Measurements on C (diamond, Fd-3m) find a bulk modulus of 443 GPa. At the DFT (LDA) level, rhombohedral graphite (carbon) (space group No. 166) (started as C2/m) shows a bulk modulus of 173 GPa.

According to MACE-MPA-0 (machine-learned potential), ordered Mg0.25Cd0.25Zn0.5Te (space group No. 8) has a shear modulus (Hill average) of 15.87 GPa and a Young's modulus (Hill average) of 42.02 GPa.

According to DFT-r2SCAN, ordered Cd0.25Mg0.75O (space group No. 8) has a theoretical band gap of 2.27 eV.

At the DFT-PBE level, Cs4BaBr6 (space group No. 167) (+3.6% uniaxial strain along [11-20]) shows a volume of 48.4 Å³ per atom.